Calculated properties

| Compound | Space group | System | Functional | Remark | Surface energy [J/m²] |
|---|---|---|---|---|---|
| LaAgF4 | P-6 | (10-10) surface | r²SCAN | - | 0.59 |
| (111) CsCl-type SrTe surface | - | - | r²SCAN+rVV10 | - | 0.50 |
| (10-10) YPd2Al3 surface | P6/mmm | - | r²SCAN | - | 1.49 |
| (011) Rh4GeAs3 surface | Pm | - | r²SCAN | - | 1.05 |
| (101) ScNbNi2Sn2 surface | I-42d | nonmagnetic calculation | r²SCAN | - | 2.03 |
| (102) CuBe2InS4 surface | I-42m | - | r²SCAN | - | 0.56 |
| (11-20) GeTe2 surface | P-3m1 | - | r²SCAN+rVV10 | - | 0.35 |
| (110) MoGa15Ge4Sb8Te4 surface | P1 | - | r²SCAN+rVV10 | may be polar | 0.74 |